{"formula": "gas-phase HfOF fragmenting into HfO and atomic fluorine", "xc": "r2SCAN-D4//ωB97X-D3(BJ)", "remark": "not checked against measurements", "bond dissociation energy at 0 K [eV]": 6.33}